| Formula | Case | Method | Remark | Piezoelectric constant d33 [pm/V] | Piezoelectric constant d31 [pm/V] | Piezoelectric constant d15 [pm/V] | Piezoelectric constant d33,f of a clamped film (along c) [pm/V] |
|---|---|---|---|---|---|---|---|
| wurtzite ZnO containing 33.3 at.% magnesium relative to total cations | stress-free, one quasi-random Zn32Mg16O48 cell, single domain | DFT-HSE06 | the same calculation in r2SCAN+rVV10 missed its lab check | 12.3 | -5.6 | -9.1 | 6.65 |